{"compound": "Ir", "space_group": "Fm-3m", "system": "free-standing 1.78 nm thick (111) film, 8 atomic layers, with 7.8 N atoms/nm² adsorbed in an ordered layer on the top face, 300 K, current along [1-21]", "method": "PBEsol on rescaled r2SCAN geometries", "remark": "not checked against measurements", "ballistic electrical conductance per unit transverse length [G₀/nm]": 33.7, "Sharvin conductance per unit area [×10¹⁵ S/m²]": 1.48, "area-normalized ballistic conductance relative to bulk": 0.729, "relative conductivity σ/σ_bulk (constant-τ approximation, same τ for both)": 0.545, "ballistic conductance normalized to the clean-film value in the same crystallographic direction": 0.881}